DFT results

With RPBE + harmonic transition-state theory on rescaled r2SCAN geometries and vibrations, we obtain for B migration by the interstitial mechanism in TiAl in P4/mmm (in the fastest direction, along [001], under 1 bar each of B2H6 and H2, as if the solution stayed dilute and no compound formed) (remark: not checked against measurements; run without spin, though r2SCAN would give the crystal moments; beyond the dilute limit, so only a formal value) a log10 P (permeability in atoms/m/s, T = 100 °C) of 0.2, a log10 P (permeability in atoms/m/s, T = 400 °C) of 12.7 and a log10 P (permeability in atoms/m/s, T = 800 °C) of 18.7.
With r2SCAN+rVV10//rev-vdW-DF2, we obtain for CO* → C* + O* on Ru(10-11) (remark: not checked against measurements) a ΔE_rxn (species adsorbed separately) of -0.95 eV.
Calculations on the etch step (*N)2SiF2 + HCl(g) → (*N)SiClF2 + *NH (HCl breaking the Si-N back bond; once the site has reacted with 1 HF) on a-Si3N4 slab carrying 4.3 F and 4.3 NH per nm² of surface (fourfold-coordinated Si, initially 1.58/1.58 Å from its F neighbors and 1.72/1.74 Å from its N neighbors, 1.72 Å bond dissociates, 1.16 nm² simulation cell) with rev-vdW-DF2//r2SCAN+rVV10 (remark: r2SCAN+rVV10 missed its lab check on barriers; its edge-sharing tetrahedra may be unusually reactive; one patch of a glass that a learned potential made; one site of one small amorphous model; the surface is metastable, as it has a lower form) yield a reaction barrier measured from the adsorbed initial state of 1.03 eV, a transition state energy E_TS referenced to the free reactants of 0.72 eV and a ΔE‡_rev of 0.94 eV.
Calculations on [ZnCl2(H2O)2] + Cl⁻ = [ZnCl3(H2O)]⁻ + H2O in water with DLPNO-CCSD(T)/CBS//B3LYP-D4 plus ωB97M-V/SMD solvation with no outer waters (remark: the same calculation in ωB97M-V/SMD missed its lab check; the method's mean absolute error on like measurements is 9.5 log units) yield a log10 of the complex formation constant at 25 °C of 9.0.
Calculations on an H atom (nearest O at 0.988 and 2.83 Å; its O has Ga at 1.93 Å (which has 4 O), Ga at 1.94 Å (4 O)) at an O vacancy holding two H (charge +1; as one H on metal and a hydroxyl; the missing O was bonded to 3 Ga; nearest metals Ga at 1.9 Å, Ga at 1.9 Å, Ga at 2.5 Å, Ga at 3.3 Å and Ga at 3.5 Å) in amorphous Ga2O3 with DFT-r2SCAN (remark: a learned potential made the glass; this form is never the stable one in HSE06) yield a spin-up minus spin-down s-electron count in the atomic PAW sphere of 0.000 electrons.
Calculations on H_{i} in TiSi2 in Fddd, #70 (a shortest, b intermediate, c longest) with DFT-r2SCAN yield a defect relaxation volume (192-site supercell) of 2.3 Å3, a nearest defect atom–Si distance of 1.79 Å and a Q_Bader(H), defect atom of -0.68 e.
With optB88-vdW//rev-vdW-DF2, we obtain for an ethylcyclopentadienyl adlayer on the mixed Ni/Si-terminated NiSi(111) surface (A = 1.54 nm²) (remark: not checked against measurements) an E_f per adsorbate at 0.6 nm⁻² (average, referenced to CH4(g) and H2(g)) of 5.13 eV, an E_f per adsorbate at 1.3 nm⁻² (average, referenced to CH4(g) and H2(g)) of 5.14 eV, an E_f per adsorbate at 1.9 nm⁻² (average, referenced to CH4(g) and H2(g)) of 5.16 eV, an E_f per adsorbate at 2.6 nm⁻² (average, referenced to CH4(g) and H2(g)) of 5.17 eV and an E_f per adsorbate at 3.2 nm⁻² (average, referenced to CH4(g) and H2(g)) of 5.72 eV.
With PBEsol + non-self-consistent spin-orbit coupling on rescaled r2SCAN geometries, we obtain for a free-standing 2.32 nm thick (110) film of RuAl in Pm-3m, #221 (11-layer slab at 300 K, current in the [001] direction) (remark: not checked against measurements; functionals differ widely on its moments) a ballistic conductance per unit width of 34.7 G₀/nm, a G_ballistic/A of 1.16 ×10¹⁵ S/m², a ballistic conductance per unit area relative to bulk of 0.919 and a ratio of electrical conductivity to that of the bulk for a common constant relaxation time of 0.743.
With r2SCAN+rVV10, we obtain for a single Ir adatom on bare Ge(100), with buckled dimers (p(2×2)) (including any reaction with the surface) (remark: this method missed its lab check; it reacts with the surface, and a lower structure may well be missing) a −E_ads, relative to the free atom (positive for stable adsorption) of 5.68 eV.
Calculations on the gas-phase ion-pair formation e⁻ + HfCpBr → HfCp⁺ + Br⁻ + e⁻ with r2SCAN-D4//ωB97X-D3(BJ) (remark: not checked against measurements; a ground state's spin is unsure) yield a 0 K thermochemical threshold energy of 7.50 eV.
With DFT (LDA), we obtain for a bilayer of MoSSe (S-Mo-Se from the bottom) sliding from AbA BcB to AbA CaC stacking (atomic planes listed from the bottom, A/B/C for anions and a/b/c for cations) (remark: not checked against measurements) a lattice constant (fixed at the monolayer value) of 3.182 Å, a change in the electrostatic potential step (top vacuum minus bottom vacuum) of 159.6 mV, an out-of-plane 2D switchable polarisation (magnitude of ΔP_z/2) of 0.706 pC/m, a sliding barrier (out of AbA BcB stacking) of 25.60 meV per unit cell, a sliding barrier per area (out of AbA BcB stacking) of 2.920 meV/Å² and a barrier to in-plane interlayer translation out of AbA CaC stacking of 14.68 meV per unit cell.
Calculations on the formation of the CO⁺/Mo(CO)4(N2)⁻ ion pair in electron collisions with free Mo(CO)5(N2) molecules with PBE0-D3(BJ)//ωB97X-D3(BJ) (remark: not checked against measurements) yield a 0 K thermochemical threshold energy of 13.82 eV.